Computed values

compound, symmetry, case, theory, remark, result
Ni4Au, "C2/m, #12", -, DFT (PBEsol), doubtful: it relaxed to a cell whose proportions differ from the given one's by over 8%, total magnetic moment per atom 0.46 μB per atom
MgLaCu2Ga2, "P-3m1, #164", -, MACE-MPA-0 (machine-learned potential), -, lowest optical-branch frequency at the BZ center (negative for an imaginary mode) 72.65 1/cm
(10-10) KRhTe2 surface, "P-3m1, #164", t_film = 10.6 Å, r2SCAN+D3(BJ), -, electron affinity χ 4.00 eV
Sc2PdAg, Fm-3m, "(110) surface, 4.7 Å film", AM05, -, electronic DOS in a window of about ±0.2 eV centered on the Fermi energy 0.917 states/eV per atom